When Sc$_{2}$Sr$_{2}$O$_{5}$ in Ima2, No. 46 is calculated with derived from DFT (r²SCAN), the energy gap E$_{g}$ of the r²SCAN calculation used as input to G₀W₀ is 3.73 eV.
We ran derived from DFT (r²SCAN) on BiSrO$_{3}$ in P2$_{1}$/c, No. 14 and found that its energy gap E$_{g}$ of the r²SCAN calculation used as input to G₀W₀ is 0.90 eV.
When CrYTeO$_{6}$ in P$\bar{3}$1c, No. 163 (start: r²SCAN) is calculated with DFT (r²SCAN), the energy gap E$_{g}$ of the r²SCAN calculation used as input to G₀W₀ is 2.89 eV.
When Ti$_{2}$PbO$_{6}$ in C2/m, No. 12 is calculated with derived from DFT (r²SCAN), the energy gap E$_{g}$ of the r²SCAN calculation used as input to G₀W₀ is 1.53 eV.
When Sr$_{3}$K$_{2}$Br$_{8}$ in C2/m, No. 12 is calculated with derived from DFT (r²SCAN), the energy gap E$_{g}$ of the r²SCAN calculation used as input to G₀W₀ is 5.22 eV.
When SnCuTb$_{3}$S$_{7}$ in P6$_{3}$, No. 173 is calculated with derived from DFT (r²SCAN) (remark: 4f levels left out), the energy gap E$_{g}$ of the r²SCAN calculation used as input to G₀W₀ is 1.86 eV.
When HgK$_{2}$GeTe$_{4}$ in I$\bar{4}$2m, No. 121 is calculated with derived from DFT (r²SCAN), the energy gap E$_{g}$ of the r²SCAN calculation used as input to G₀W₀ is 0.49 eV.
When chalcopyrite CuBSe2 in I-42d is calculated with derived from DFT (r²SCAN), the energy gap E$_{g}$ of the r²SCAN calculation used as input to G₀W₀ is 1.71 eV.
When Ca4HgO5 in C2/m is calculated with derived from DFT (r²SCAN), the energy gap E$_{g}$ of the r²SCAN calculation used as input to G₀W₀ is 2.04 eV.
We ran derived from DFT (r²SCAN) on CuLiO in I4/mmm, No. 139 and found that its energy gap E$_{g}$ of the r²SCAN calculation used as input to G₀W₀ is 1.49 eV.
When HgTl$_{2}$SiTe$_{4}$ in I$\bar{4}$2m, No. 121 is calculated with derived from DFT (r²SCAN), the energy gap E$_{g}$ of the r²SCAN calculation used as input to G₀W₀ is 0.64 eV.
We ran derived from DFT (r²SCAN) on InAgSiSe$_{4}$ in I$\bar{4}$, No. 82 and found that its energy gap E$_{g}$ of the r²SCAN calculation used as input to G₀W₀ is 1.71 eV.